DFT results

Compound	Symmetry	Theory	Result
NiCrP2	Pmc2_1	r²SCAN	magnetic moment 0.00 μ_B/atom
double perovskite barium yttrium ruthenium oxide	-	HSE	calculated min. direct gap 2.38 eV
GeTeSe	P1	r2SCAN+rVV10 shifted to the HSE06 gap	static index of refraction (electronic only) 3.48; clamped-ion dielectric permittivity ε(∞) 12.1; optical constant n at 589 nm 3.71; long-wavelength Δn 0.472; birefringence at 589 nm 1.317; lowest photon energy with direct absorption coefficient α_dir ≥ 1 μm⁻¹ 0.78 eV
Be2ZnBaF8	C2/m	r²SCAN	splitting of the top two valence bands 0.26 eV
Sn12YLa3	P4/mmm	r²SCAN	La 5d partial density of states at the Fermi level per eV per La atom 0.51; La 4f partial density of states at the Fermi level per eV per La atom 0.25; Y 4d partial density of states at the Fermi level per eV per Y atom 0.53; Sn 5s partial density of states at the Fermi level per eV per Sn atom 0.094; Sn 5p partial density of states at the Fermi level per eV per Sn atom 0.49
SrBa2Sb2	P4/mbm	r2SCAN+rVV10	E_f -1.19 eV per atom
Rb2USCl5	I4mm	r2SCAN+U	E_f -1.99 eV per atom
C8H5ClN2O2	P2_1/c	HSE	calculated VBM–CBM gap 3.00 eV
Sn4In4Mg3	C2/m	r²SCAN	bandwidth of hyperbolic dispersion 0.00 eV; average interband ε₂ between 800 and 2500 nm 80
W2CrNaO8	P2/c	r2SCAN+U	hole effective mass along the c axis 5.9 m0
FeWB	P-62m	r²SCAN	ωp 2.37 eV; √⟨v_F²⟩ 2.48 ×10⁵ m/s; ρ0 × λ 23.0 ×10⁻¹⁶ Ω m²; smallest intraband plasma frequency 1.77 eV; maximum Drude plasma frequency 3.25 eV; ρλ along the most favorable axis 13.0 ×10⁻¹⁶ Ω m²
NpBe2CsCl8	R-3	r2SCAN+rVV10 shifted to the HSE06 gap	static index of refraction (electronic only) 1.71; clamped-ion dielectric permittivity ε(∞) 2.91; optical constant n at 589 nm 1.73; long-wavelength Δn 0.019; birefringence at 589 nm 0.023; Abbe number 49